DFT results

## bare TiN(100) versus amorphous SiO2 with 4.1 OH per nm², initial uptake of Mo(C6H6)2 after the inhibitor butanethiol (100 Pa; a layer with a one-molecule gap in each cell wherever it stays), precursor at 10 Pa
transition-state theory on r²SCAN+rVV10 (no better than guessing on published processes) results
remark: this method missed its lab check on sticking probabilities; first steps on ideal surfaces, not a film's selectivity; one patch of a glass that a learned potential made; the limits are for a further step that takes 1 s or no time; the slab has a lower form; this approach missed its lab check on selectivity; uptake on SiO2 may be too low; uptake on TiN(100) is rough
lower limit of the base-10 logarithm of the rate of uptake on TiN(100) relative to that on SiO$_{2}$ at 150 °C: -34.4
lower limit of the base-10 logarithm of the rate of uptake on TiN(100) relative to that on SiO$_{2}$ at 250 °C: -27.7
lower limit of the base-10 logarithm of the rate of uptake on TiN(100) relative to that on SiO$_{2}$ at 350 °C: -23.2
upper limit of lg(R_TiN(100)/R_SiO$_{2}$) at T = 150 °C: -31.4
upper limit of lg(R_TiN(100)/R_SiO$_{2}$) at T = 250 °C: -22.7
upper limit of lg(R_TiN(100)/R_SiO$_{2}$) at T = 350 °C: -16.8